{"formula": "Sr2YGeS5", "sg": "Cmc21, No. 36", "xc": "HSE", "calculated band gap [eV]": 0.00}